DFT results

crystal & symmetry & system & theory & remark & surface energy [J/m^2] \\
\hline
LaRh$_{2}$ (10-10) surface & P6$_{3}$/mmc & 4.6 Å thick film & DFT-HSE06 & doubtful: it includes the strain energy of another functional's geometry & 1.43 \\